Simulation summary

Q: What does r²SCAN+rVV10 give for an F atom (bonded to Ir of the surface) of the adsorbed product of the step WF6 → WF5* + F* on pristine iridium (111) substrate (coverage 0.98 per nm²) (remark: the product may have lower forms)?
A: The adsorbate–surface F–Ir bond length is 1.94 Å and the vertical position with respect to the top non-H surface atom prior to adsorption is 2.0 Å.